Calculated properties

Compound	Theory	Result
adsorbed SiFCH<sub>3</sub> on Ni–Si-terminated NiSi(010) (lattice constants ordered b < a < c)	rev-vdW-DF2	minimum Si-Si bond length between adsorbate and surface 2.36 Å; intra-adsorbate C–H bond length 1.10 Å; intra-adsorbate C–Si bond length 1.87 Å; intra-adsorbate Si–F bond length 1.63 Å
SiBrCH<sub>3</sub> on Si-terminated tetragonal MoSi<sub>2</sub>(112)	rev-vdW-DF2	minimum Si-Si bond length between adsorbate and surface 2.28 Å; minimum bond length from adsorbed-species silicon to surface molybdenum 2.57 Å; intra-adsorbate C–H bond length 1.10 Å; intra-adsorbate C–Si bond length 1.88 Å; intra-adsorbate Si–Br bond length 2.29 Å